{"compound": "NiO", "system": "2D form, on the lattice of SnO", "method": "HSE06", "magnetic moment per atom [Bohr magnetons per atom]": 0.00}
{"compound": "Co3Ag3Sn2", "space_group": "R3m", "method": "WC", "magnetic moment per atom [Bohr magnetons per atom]": 0.48}